DFT results

Cu2HgSiTeS3 (No. 8) by r2SCAN → alloy formation enthalpy from the I-42m parent compounds Cu2HgSiTe4 and Cu2HgSiS4 31.35 meV atom⁻¹
LaTaN2O (No. 26) by PBEsol → cell parameter a 4.070 Å, unit-cell edge length b 5.642 Å, cell length c 5.698 Å
Sr3VSi2O8 (No. 164), tin on the silicon site, 1/6 substitution by PBEsol+DMFT → largest persistent d-electron local moment in the paramagnet 2.919 Bohr magnetons, maximum equal-time d-shell moment 2.995 Bohr magnetons
CoIrRu16 (No. 12) by PET-OMat-S (machine-learned potential) → Voigt–Reuss–Hill shear modulus 172.1 GPa, VRH Young's modulus 430.6 GPa, maximum zone-centre vibrational frequency of the computational cell 233.2 1/cm, alloy formation enthalpy from the I4/mmm parent compounds IrRu8 and CoRu8 1.131 meV atom⁻¹, ν_VRH 0.251, longitudinal wave velocity of the polycrystalline aggregate 6.414 km/s
Ga5Al3P8 (No. 8), sulfur on the phosphorus site (site 4 of 8), 1/16 substitution by PET-OMat-S (machine-learned potential) → ΔE_sub -0.2 eV
YNi2Al2 (No. 139), (100) surface plane, film thickness 7.9 Å by LDA (remark: doubtful: it includes the strain energy of another functional's geometry) → surface energy σ 1.8 J m⁻²
Ni9ZnSi2 (No. 123), neutral zinc vacancy, simulation box of 48 atoms by PBEsol+DMFT → largest persistent d-electron local moment in the paramagnet 0.275 Bohr magnetons, maximum equal-time d-shell moment 1.016 Bohr magnetons
ScPd3Au3 (No. 148) by PET-MAD-S 1.6 (machine-learned potential) → volume per atom 17 Å³/atom
Ta4NbV3C8 (No. 25), neutral carbon vacancy (site 3 of 6), simulation box of 32 atoms by r2SCAN → average outward breathing displacement of the defect's nearest neighbours 0.090 Å, largest displacement magnitude among host-lattice atoms 0.132 Å
RbO2F2 (No. 12), (010) surface plane, film thickness 8.8 Å by r2SCAN (remark: doubtful: it includes the strain energy of another functional's geometry) → surface energy σ 0.0 J m⁻²
VWIr2 (No. 123) by optB88-vdW → density of states within about 0.4 eV of the Fermi energy 0.812 states/eV per atom
InSiO3 (No. 162), (11-20) surface plane, film thickness 7.1 Å by LDA → conduction band minimum below the vacuum level 5.1 eV
CaCu3S3 (No. 148), strontium on the calcium site, 1/8 substitution by OFR2 (remark: doubtful: it includes the strain energy of another functional's geometry) → ΔE_sub 0.1 eV
Pd2ZrSi2 (No. 139) by TPSS → density of states within about 0.4 eV of the Fermi energy 0.505 states/eV per atom
UWC2 (No. 62) by SCAN+rVV10 → density of states within about 0.4 eV of the Fermi energy 0.914 states/eV per atom
Y7Pd2Se2 (No. 44) by HSE06 (remark: doubtful: it includes the strain energy of another functional's geometry) → heat of formation -1.1 eV/atom